Mo2NiPt3 (space group Pmmm) by r2SCAN -> computed energy band gap 0.00 eV
CaY2Co2Si3O12 (space group I41/acd) by r2SCAN+U -> computed energy band gap 3.40 eV